| Crystal | Space group | Theory | Formation energy from the elements [eV/atom] |
|---|---|---|---|
| LiBa2OsN4 | P21/m | DFT (r2SCAN) | -0.7 |